Simulation summary

When aluminum diffusing by the vacancy mechanism in W (Im-3m) (substituting for W, as a complex with a vacant W site) is calculated with r2SCAN (remark: this method missed its lab check on differences between solutes), the Q with thermal equilibrium vacancies is 5.49 eV and the Q at fixed vacancy concentration is 1.88 eV.
When copper diffusing by the vacancy mechanism in CHf (Fm-3m) (substitutional on the Hf site, paired with a Hf vacancy, chemical potentials limited by the elemental phases or spontaneous vacancy formation, competing compounds neglected) is calculated with PBEsol on r2SCAN geometries (remark: the same calculation in r2SCAN missed its lab check; a lower path may be missing; diffusion in real samples may be far faster), the diffusion activation energy at the equilibrium vacancy concentration under Hf-rich conditions is 10.28 eV and the diffusion activation energy at the equilibrium vacancy concentration under C-rich conditions is 9.06 eV.